First-principles data

| Formula | Symmetry | Method | Result |
|---|---|---|---|
| Tl4Ca3F10 | I4/mmm | r²SCAN | nearest neighbours (Ca–F) 2.22 Å; nearest neighbours (Tl–F) 2.55 Å |
| intermetallic ScPd2Zn2 | No. 166 | r²SCAN | nearest neighbours (Pd–Zn) 2.66 Å; nearest neighbours (Sc–Pd) 2.71 Å |
| Sr2Ge3Si | Fmmm | r²SCAN | nearest neighbours (Ge–Si) 2.42 Å; nearest neighbours (Sr–Ge) 3.24 Å |
| intermetallic Ca2Pd3Zn | No. 166 | r²SCAN | nearest neighbours (Pd–Zn) 2.62 Å; nearest neighbours (Ca–Pd) 3.01 Å |
| K2Li4SbAs | Pmm2 | r²SCAN | nearest neighbours (Li–Li) 2.57 Å; nearest neighbours (Li–As) 2.59 Å; nearest neighbours (Li–Sb) 2.76 Å; nearest neighbours (K–Li) 3.40 Å |
| intermetallic YZr2Zn | No. 99 | r²SCAN | nearest neighbours (Zr–Zn) 2.89 Å; nearest neighbours (Y–Zn) 3.09 Å; nearest neighbours (Zr–Zr) 3.15 Å |
| potassium gold hydride (K2AuH3) | No. 15 | r²SCAN | nearest neighbours (Au–H) 1.67 Å; nearest neighbours (K–H) 2.67 Å |
| rubidium lithium gallium bromide (Rb2LiGaBr6) | No. 225 | r2SCAN+rVV10 | nearest neighbours (Ga–Br) 2.54 Å; nearest neighbours (Li–Br) 2.70 Å; nearest neighbours (Rb–Br) 3.70 Å |